Crystal, Case, Functional, Remark, Result
wurtzite AlN with Zn on 12.5% of the cation sites and W on 4.17% of the cation sites, "stress-free, one quasi-random Al40Zn6W2N48 cell", r2SCAN, the same calculation in r2SCAN+rVV10 missed its lab check, electromechanical coupling coefficient k_t² 6.5 %
"O-covered Ir(111) (0.25 ML, fcc sites, 2×2)", "C atom (bonded to 3 H and C; one of 2 alike) of intact adsorbed AlMe2(OiPr), coverage 0.98 per nm²", PBEsol ΔSCF on r2SCAN+rVV10 geometries, "its lab check passed, but had no case like this; at best metastable, as a reacted form is lower", "C 1s BE (vs. E_F, one-point calibration to experiment) 283.84 eV"
amorphous InGaZnO4 of low density (5.53 g/cm³), "Ga atom (bonded to 4 O; 3.55 Å from the defect) at interstitial H (charge -1; as H on metal; nearest metals In at 1.8 Å, In at 2.1 Å, Zn at 2.9 Å, In at 3.4 Å and In at 3.5 Å)", LAK on r2SCAN geometries, such values missed their lab check; a learned potential made the glass; usually not the lowest form at this charge, gallium-71 quadrupolar coupling C_Q -8.9 MHz
the reaction CH2CH* + O* → C2H2* + OH* on W(110), -, rev-vdW-DF2, "this method missed its lab check; a lower path, on which other bonds change too, may exist", E_act vs. separately adsorbed reactants 1.37 eV
polar orthorhombic (Pca21) ZrO2 with Si on 6.25% of the cation sites, "clamped to the polar phase's (111) plane at -1% biaxial strain, in its own lowest orientation, one quasi-random Zr30Si2O64 cell", LDA, not checked against measurements, energy above the polar Pca2_1 film 0.0 meV per formula unit
β-Si3N4(0001) slab covered with 6.0 Cl/nm² and 6.0 NH/nm², "etch step (*N)2(*NH)SiCl + HCl(g) → (*N)2SiCl2···*NH2 (HCl adding across the Si-N back bond (to *NH)), 1.50 nm² cell", rev-vdW-DF2//r2SCAN+rVV10, r2SCAN+rVV10 missed its lab check on barriers, "activation energy from the adsorbed state 1.89 eV; ΔE_TS vs. isolated reactants 1.74 eV; backward activation energy E_a,b 0.08 eV; overall activation energy (maximum energy increase from any state to any subsequent state) 1.89 eV"
otherwise hydrogen-covered silicon (110) face, "band of the bend of SiH bonded to three Si (mixed with the rock of BH2 bonded to Si; 7 modes per cell) at the reacting site after the step BH3(g) → BH2* + H* (at two bonded surface atoms (bare Si and bare Si)), 1.3 nm² cell", r2SCAN+rVV10, the product may have lower forms, "intensity-weighted ⟨ν̃_harm⟩ 631 cm-1; harmonic freq. (deuterated, H → D) 480 cm-1"
gas-phase dissociation Fe(chd)(CO)2 → Fe(chd)(CO) + CO, "chd: 1,3-cyclohexadiene", r2SCAN-D4//ωB97X-D3(BJ), not checked against measurements; a ground state's spin is unsure, BDE(0 K) 1.77 eV
aqueous-phase ligand substitution [PbCl(H2O)3]⁺ + Cl⁻ → [PbCl2(H2O)] + 2 H2O, -, PBE0-D3(BJ)/SMD//B3LYP-D4 with 12 explicit outer waters, the same calculation in ωB97M-V/SMD missed its lab check; the method's mean absolute error on like measurements is 2.2 log units, log₁₀ K_bind (25 °C) -0.6
gas-phase dissociative ionization e⁻ + InH2(SiMe3) → InH2 + SiMe3⁺ + 2 e⁻, -, PBE0-D3(BJ)//ωB97X-D3(BJ), not checked against measurements, thermochemical threshold at 0 K 8.82 eV
gaseous ZnMeEt, name: ethyl(methyl)zinc, r2SCAN-D4//ωB97X-D3(BJ), this method's mean absolute error is over its lab check's limit, IE_v 8.67 eV
amorphous In-Ga-Zn oxide (In:Ga:Zn = 4:2:3), "O atom (neighbours Zn at 1.80 Å (which has 3 O), In at 2.07 Å (6 O), In at 2.14 Å (6 O)), defect-free, quenched sample 1", HSE06 ΔSCF on r2SCAN geometries, not checked against measurements; a learned potential made the glass, XPS chemical shift ΔE_b of the O 1s level relative to its mean in the defect-free film 0.16 eV